DFT (r2SCAN) gives Ba3Gd4O9 in #155 a highest mode slope of 7.8 cm-1/GPa, a highest mode Gruneisen parameter of 1.29, a least Gruneisen parameter of modes from 50 cm-1 of 0.3 and a bulk modulus of 106 GPa.
DFT (r2SCAN) predicts that La3CuSiS7 in #173 has an isochoric specific heat at 298 K of 0.367 J/(g K).
r2SCAN+SOC gives YbMg2Sb2 in P-3m1 (remark: The undoped crystal's own electrons and holes change the coefficient by 10 μV/K or more up to 10²¹ per cm³ at 300 K, up to 10²¹ at 600 K and up to 10²¹ at 900 K, and the second set's often at heavier doping and lower temperature too. Those values, of which some even have their sign reversed, hang on the overlap, and on giving electrons and holes the same relaxation time. r2SCAN can close a real gap. HSE06 gives these bands a gap of 0.65 eV; The holes are so heavy that they may hop rather than move in bands, which the calculation assumes) a undoped Seebeck coefficient (300 K) of -62 μV/K, a undoped Seebeck coefficient (600 K) of -76 μV/K and a undoped Seebeck coefficient (900 K) of -81 μV/K.
r2SCAN+SOC gives BaCaPb in #62 (remark: The undoped crystal's own electrons and holes change the coefficient by 10 μV/K or more up to 10¹⁹ per cm³ at 600 K and up to 10²⁰ at 900 K, and the second set's often at heavier doping and lower temperature too. Those values, of which some even have their sign reversed, hang on the gap, and on giving electrons and holes the same relaxation time. r2SCAN usually makes a gap too narrow. HSE06 gives these bands a gap of 0.38 eV) a undoped carriers of each sign (300 K) of 4.8e+16 per cm³, a undoped carriers of each sign (600 K) of 3.1e+18 per cm³ and a undoped carriers of each sign (900 K) of 2e+19 per cm³.
r2SCAN+rVV10 predicts that InPSe3S in #1 has a mean phonon frequency (In) of 119 cm-1, a mean phonon frequency (P) of 382 cm-1, a mean phonon frequency (Se) of 139 cm-1 and a mean phonon frequency (S) of 241 cm-1.
DFT (r2SCAN) gives Sr3Mo2N6 in #44 a highest polar longitudinal frequency of 921 cm-1.
HSE06+SOC predicts that mobile electrons in Cu2MgSiSe2S2 in #42 has a Seebeck coefficient at 600 K (doping 1e+18 per cm³) of -404 μV/K, a Seebeck coefficient at 600 K (doping 1e+19 per cm³) of -214 μV/K and a Seebeck coefficient at 600 K (doping 1e+20 per cm³) of -85 μV/K.
HSE06+SOC gives mobile electrons in chalcopyrite BeSnP2 a Seebeck coefficient at 600 K (doping 1e+18 per cm³) of -561 μV/K, a Seebeck coefficient at 600 K (doping 1e+19 per cm³) of -364 μV/K, a Seebeck coefficient at 600 K (doping 1e+20 per cm³) of -182 μV/K and a Seebeck coefficient at 600 K (doping 1e+21 per cm³) of -84 μV/K.
r2SCAN+SOC predicts that positive charge carriers (holes) in LiBa2GaS4 in #11 has a Seebeck coefficient at 300 K (doping 1e+18 per cm³) of 546 μV/K, a Seebeck coefficient at 300 K (doping 1e+19 per cm³) of 350 μV/K, a Seebeck coefficient at 300 K (doping 1e+20 per cm³) of 168 μV/K and a Seebeck coefficient at 300 K (doping 1e+21 per cm³) of 38 μV/K.
r2SCAN+rVV10 gives GaAl2Te3 in #12 (T/K = 600) a median free path (heat carriers) of 27 nm, a median speed (heat carriers) of 1.6 km/s and a median lifetime (heat carriers) of 15 ps.
DFT (r2SCAN) gives Mg3(BO3)F3 in #176 (T/K = 300) a frequency below which heat is carried in 100 nm grains (50%) of 152 cm-1 and a frequency below which heat is carried in 100 nm grains (90%) of 326 cm-1.
r2SCAN+U predicts that CoSbAsO6 in #163 has a rms displacement at 298 K (O, c) of 0.074 Å and a rms displacement at 298 K (O, perpendicular to c) of 0.069 Å.